DFT results

rhombohedral Ca4BaTe5 [No. 166], neutral vacant tellurium site | r²SCAN+rVV10 | change in total cell magnetization due to one vacancy 0.00 Bohr magnetons